DFT results

* rhombohedral CaY2SnO6 in #146, +1.5% biaxial strain parallel to (10-10): evGW0@r2SCAN calculated band gap 5.7 eV